Computed values

Within DFT-r2SCAN, CdSiN2 (I-42d) (-2.4% biaxial strain in the (001) plane) is found to have a low-frequency dielectric constant of 10.
TlHSnF₆ (P1, No. 1) was studied in DFT-PBEsol, where its low-frequency dielectric constant equals 10.
Within r2SCAN+D3(BJ), K₂WO₂F₄ (C2/m, No. 12) is found to have a low-frequency dielectric constant of 9.
BeCu₂Br₂Cl₂ (Fmm2, No. 42) was studied in DFT-PBEsol, where its low-frequency dielectric constant equals 6.
Within DFT-PBEsol, CaBeSe₂ (Cm, No. 8) is found to have a low-frequency dielectric constant of 12.
Cs₂TiIBr₄Cl (I4mm, No. 107) was studied in DFT-PBEsol (remark: doubtful), where its low-frequency dielectric constant equals 9.
Within DFT-PBEsol, ordered Cs₀.₄Li₀.₆I (C2/m, No. 12) (at 4 GPa) is found to have a low-frequency dielectric constant of 7.
Rb₃InP₂ (Ibam, No. 72) was studied in DFT-PBEsol (remark: doubtful), where its low-frequency dielectric constant equals 13.
BaSe₃ (P-42₁m, No. 113) was studied in DFT-r2SCAN, where its low-frequency dielectric constant equals 14.
Within DFT-r2SCAN, ZnTiO₃ (P-1, No. 2) is found to have a low-frequency dielectric constant of 15. Experiment gives ZnTiO3 (R-3) a static permittivity of 19 (ceramic, at 10 GHz).
H₄PbNCl₃ (R3, No. 146) was studied in DFT-PBEsol, where its low-frequency dielectric constant equals 15.
Within r2SCAN+D3(BJ)-ATM, BaCF (C2/m, No. 12) (+2.4% biaxial strain parallel to (001)) is found to have a low-frequency dielectric constant of 9.
SrPdF₆ (Fm-3m, No. 225) was studied in DFT-PBEsol, where its low-frequency dielectric constant equals 4.
Within DFT-PBEsol, LiNb₃O₈ (Cm, No. 8) is found to have a low-frequency dielectric constant of 31. Experimentally, LiNb3O8 (P21/c) has a static permittivity of 34 (ceramic, at microwave frequency).
Within r2SCAN+D3(BJ), RhScAl₂S₆ (R-3, No. 148) is found to have a low-frequency dielectric constant of 17.
RaCaSe2 (R-3m) was studied in DFT-r2SCAN, where its low-frequency dielectric constant equals 12.
Within DFT-r2SCAN, Ca₄Sc₆O₁₃ (I-43m, No. 217) is found to have a low-frequency dielectric constant of 7.
Within DFT-PBEsol, CaBi₂ZrO₆ (R3, No. 146) (at 1.5 GPa) is found to have a low-frequency dielectric constant of 37.
Within PBEsol+D3(BJ), NaSrAs (F-43m, No. 216) is found to have a low-frequency dielectric constant of 10.
Sr₄SnPbO₈ (C2/m, No. 12) was studied in DFT-r2SCAN, where its low-frequency dielectric constant equals 38.
RbKLi₂Se₂ (P4mm, No. 99) (-1.5% biaxial strain parallel to (110)) was studied in DFT-PBEsol, where its low-frequency dielectric constant equals 8.
Within DFT-PBEsol, LiLa₂AuO₂Se₂ (P-4m2, No. 115) (remark: doubtful) is found to have a low-frequency dielectric constant of 22.
Within DFT-PBEsol, BaSn₂O₃ (C2/c, No. 15) (+2.25% shear deformation between [001] and [010]) is found to have a low-frequency dielectric constant of 18.
CsGaF₄ (P4/mmm, No. 123) was studied in r2SCAN+D4, where its low-frequency dielectric constant equals 8.